Computed values

* Y11Ni4Al9 in Cmmm: DFT (r2SCAN) principal component of the electric field gradient at the nickel site 7.36 ×10²¹ V/m², ηQ(Ni) 0.61, Ni quadrupolar coupling magnitude 28.8 MHz, highest nuclear quadrupole resonance frequency of nickel 15.3 MHz
* Y2CoCuAl4 in Amm2: DFT (r2SCAN) imaginary part of the interband dielectric function at 3 eV 12, imaginary part of the interband dielectric function at 5 eV 8.6